Simulation summary

* inward H diffusion at Cu(100), 6 H adatoms per cell (10.2 per nm²), the least tightly bound one going from its lowest-energy adsorbed state to its lowest-energy absorbed state up to 2.15 Å deep, the rest staying on the surface: rev-vdW-DF2 (remark: not checked against measurements; metastable, as a structure with another adatom moved lies lower; a lower minimum on the outer side makes the barrier from there higher; the saddle leads to a state with another adatom moved) overall activation barrier E_a (not ZPE-corrected) 0.30 eV
* outward migration of atomic nitrogen at the aluminum-terminated (110) surface of Al₃Ti, 1.4 N/nm², most stable site at 2.15–5 Å depth → most stable site at depth ≤ 2.15 Å: rev-vdW-DF2 (remark: not checked against measurements) overall activation barrier E_a (not ZPE-corrected) 1.23 eV, zero-point vibrational energy (ZPVE) correction to the barrier height -0.01 eV, pre-exponential factor k_0 of the rate coefficient at 300 °C 4.9e+12 s⁻¹